With r²SCAN+U, we obtain for FeNi₂LiO₄ (Pmm2) a magnetic moment of 0.0 μ_B/atom.
With r²SCAN+rVV10, we obtain for VKCl₃ (P1̄) a magnetic moment of 0.0 μ_B/atom.
With r²SCAN, we obtain for MoRa₃O₆ (C2/m) a magnetic moment of 0.0 μ_B/atom.
With r²SCAN, we obtain for HfRb₂O₃ (Cmcm) a magnetic moment of 0.0 μ_B/atom.
Calculations on ZrAuRbTe₃ (P2₁/m) with r²SCAN+rVV10 yield a magnetic moment of 0.0 μ_B/atom.
With PBE, we obtain for Ga₅Pd₁₃ (C2/m) a magnetic moment of 0.0 μ_B/atom.
Calculations on YLuTlCl₇ (R3) with HSE06 yield a magnetic moment of 0.0 μ_B/atom.
With r²SCAN+rVV10, we obtain for Ni₂KP₂ (C2/m) a magnetic moment of 0.0 μ_B/atom.
Calculations on Rb₃Sb₇ (R3m) with r²SCAN+rVV10 yield a magnetic moment of 0.0 μ_B/atom.
Calculations on Al₂Re₃ (I4/mmm) with r²SCAN yield a magnetic moment of 0.2 μ_B/atom.
Calculations on RuFeSb₂O₈ (Imm2) with r²SCAN+U yield a magnetic moment of 0.0 μ_B/atom.
Calculations on FeCu₂SiSe₄ (I4̄2m) with r²SCAN yield a magnetic moment of 0.0 μ_B/atom.
With r²SCAN, we obtain for AlLi₂RbF₆ (Immm) a magnetic moment of 0.0 μ_B/atom.
With HSE06, we obtain for monoclinic BaBiO3 (C2/m) a magnetic moment of 0.0 μ_B/atom.
Calculations on ScLaAs (I4/mmm) with PBE yield a magnetic moment of 0.1 μ_B/atom.
Calculations on NiFe₃As₄ (Pm) with r²SCAN yield a magnetic moment of 0.2 μ_B/atom.